Y2Pt4GeSi3 (P-4m2), neutral Y_Pt center (site 1 of 3), periodic cell with 30 atoms | PBEsol | density of states within about 0.4 eV of the Fermi level: 0.394 states/eV per atom
La2Pd4Ge3As (P4mm), neutral V_La center (next to 4 As, 4 Ge and 8 Pd), periodic cell with 30 atoms | r²SCAN | density of states within about 0.4 eV of the Fermi level: 0.538 states/eV per atom
D022 NbAl3, In_Al center (site 2 of 2), 3.7% In-doped | PBEsol | density of states within about 0.4 eV of the Fermi level: 0.182 states/eV per atom
Sc4ZrCu5 (P4/mmm), neutral Sc_Zr center, periodic cell with 40 atoms | PBEsol | density of states within about 0.4 eV of the Fermi level: 0.900 states/eV per atom
BaLa2Mn2O7 (I4/mmm), neutral Ba_La center, periodic cell with 24 atoms | r2SCAN+rVV10 | density of states within about 0.4 eV of the Fermi level: 0.089 states/eV per atom | spin polarisation near the Fermi level: 99.97 % | net spin moment of the cell: 15 μB | largest spin moment on one atom: 3.449 μB
RuCo5Cu2 (P-6m2), Ni substituting for Cu, 25% Ni | WC | density of states within about 0.4 eV of the Fermi level: 1.035 states/eV per atom | spin polarisation near the Fermi level: -34.50 % | net spin moment of the cell: 16.24 μB | largest spin moment on one atom: 1.637 μB
TiCuAl6 (P4/mmm) | SCAN | density of states within about 0.4 eV of the Fermi level: 0.490 states/eV per atom
Pt5S4Se3Te3 (P1), As_S center (site 4 of 4), 1-in-8 replacement | r2SCAN+D3(BJ) | density of states within about 0.4 eV of the Fermi level: 0.209 states/eV per atom
GeIn2Te4 (C2/m) | r2SCAN+rVV10 | density of states within about 0.4 eV of the Fermi level: 0.255 states/eV per atom
Zr10Si7 (P-31m), neutral V_Zr center (site 1 of 3), periodic cell with 34 atoms | PBEsol | density of states within about 0.4 eV of the Fermi level: 0.609 states/eV per atom
Pt3Ni4Ge4 (P3m1), Fe_Pt center (14-fold site), 1-in-9 replacement | r²SCAN | density of states within about 0.4 eV of the Fermi level: 0.448 states/eV per atom | spin polarisation near the Fermi level: 0.20 % | largest spin moment on one atom: 2.551 μB
Pd3Au4AgSn8 (P-3m1), Sb_Sn center (site 4 of 4), 1-in-24 replacement | HSE06 | density of states within about 0.4 eV of the Fermi level: 0.286 states/eV per atom
Ta2Mo3CrC6 (P3m1), Si substituting for C (site 1 of 6), 1 in 24 | SCAN+rVV10 | density of states within about 0.4 eV of the Fermi level: 0.445 states/eV per atom
TaNb7N5 (Amm2), neutral V_N center (next to 6 Nb), periodic cell with 26 atoms | optPBE-vdW | density of states within about 0.4 eV of the Fermi level: 0.630 states/eV per atom
NbCo4Al (F-43m), Ta_Nb center, 1-in-4 replacement | WC | density of states within about 0.4 eV of the Fermi level: 1.253 states/eV per atom | spin polarisation near the Fermi level: -3.66 % | net spin moment of the cell: 1.082 μB | largest spin moment on one atom: 0.080 μB
NbW2Mo (Fm-3m) | LAK | density of states within about 0.4 eV of the Fermi level: 0.421 states/eV per atom